First-principles data

1. InGaZnO4 (amorphous, low density, 5.53 g/cm³), O atom (bonded to 2 In and 1 Ga at 1.85 to 2.12 Å), pristine structure from quench run 1: r2SCAN with semicore states (remark: such values missed their lab check; a learned potential made the glass) C_Q (e²qQ/h) of ¹⁷O 6.45 MHz